Compound & Symmetry & Method & E_f [eV/atom] \\
\hline
MnNaO4 & P21/c & r²SCAN+rVV10 & -1.51 \\